LDA predicts that HfFeGe (hafnium iron germanide) (P4/nmm, #129) has a density of states within about 0.2 eV of the Fermi level of 0.583 states/eV per atom.
HISS+SOC predicts that a slab model of the (100) surface of SrAu2Al2 intermetallic (~9 Å thick, indexed on the ordered crystal's axes, outermost Al replaced by Ge) (remark: doubtful) has a density of states within about 0.2 eV of the Fermi level of 0.407 states/eV per atom.